Compound	Symmetry	Case	measured	Functional	Remark	Result
cubic Al<sub>16</sub>Co<sub>15</sub>Ti	#225	-	-	PBEsol+DMFT	-	highest long-lived on-site d-electron moment in the paramagnetic (PM) phase 0.340 μ_B; max. instantaneous d moment 1.644 μ_B
monoclinic Li<sub>2</sub>MgS<sub>2</sub>Se<sub>2</sub>Si	#5	-	-	DFT (PBEsol)	-	hole effective mass m<sub>h</sub>* harmonically averaged over directions 1.336 m_0; G<sub>Hill</sub> 16.48 GPa; E<sub>VRH</sub> 43.69 GPa; highest Γ-point phonon frequency of the simulation cell 509.4 1/cm; E<sub>mix</sub> (ref. MgLi<sub>2</sub>SiS<sub>4</sub> and MgLi<sub>2</sub>SiSe<sub>4</sub>, both I-42m) 1.835 meV per atom; Poisson's ratio (Hill) 0.326
tetragonal AlIr<sub>4</sub>Ta<sub>3</sub>	#123	-	-	optB86b-vdW	-	N(E) within ~0.4 eV of E<sub>F</sub> 0.620 states/eV per atom
Pb4Sn3S4Se3	Cm	Cl substituting for S (site 3 of 4), 1 in 12	-	DFT-LDA	doubtful: it includes the strain energy of another functional's geometry	substitution energy E<sub>sub</sub> -0.25 eV
hexagonal Nb<sub>3</sub>S<sub>4</sub>	#176	Zr<sub>Nb</sub>, 1 in 12	-	SG4	-	N(E) within ~0.4 eV of E<sub>F</sub> 0.382 states/eV per atom
gamma-InSe	R3m	-	band gap 1.25 eV (γ, single crystal, 298 K, PL peak energy, exfoliated multilayer flake about 20 nm thick, photoluminescence)	DFT-LDA	-	calculated HOMO-LUMO gap 0.199 eV; calculated maximum bandgap in the neighbourhood of the Fermi energy 0.216 eV
tetragonal AuNbRh	#107	(110) surface plane, 7.1 Å film	-	r2SCAN meta-GGA	-	mean NN distance 2.624 Å; film thickness t from the outermost nuclear positions 5.047 Å; shortest nearest-neighbor distance 2.497 Å
tetragonal BeNaP	#129	-	-	r2SCAN+D4	-	calculated direct gap E<sub>g</sub>,dir 2.002 eV
MnAu3	-	(100) film, about 8 Å thick	-	HSE06 hybrid DFT	-	E<sub>vac</sub> − E<sub>F</sub> 4.62 eV
rhombohedral gallium phosphide	#166	(0001) surface plane, 6.4 Å film	GaP (F-43m): ionisation energy 5.83 eV (photothreshold)	r2SCAN meta-GGA	-	E<sub>vac</sub> − E<sub>VBM</sub> 5.00 eV
tetragonal RuYZn<sub>2</sub>	#139	(100) surface plane, 8.0 Å film	-	DFT (PBEsol)	-	N(E) within ~0.2 eV of E<sub>F</sub> 0.700 states/eV per atom
cubic indium nitride	#216	Ni<sub>In</sub>, 12.5% Ni	undoped InN (zincblende, F-43m): band gap 0.61 eV (direct)	HISS	-	calculated maximum bandgap in the neighbourhood of the Fermi energy 1.604 eV; calculated HOMO-LUMO gap 1.604 eV; total spin moment per cell 3 μ_B; highest spin moment of any atom 1.985 μ_B